{"compound": "MoVZr2", "space_group": "R-3m", "method": "hybrid DFT (HSE06)", "calculated band gap [eV]": 0.0}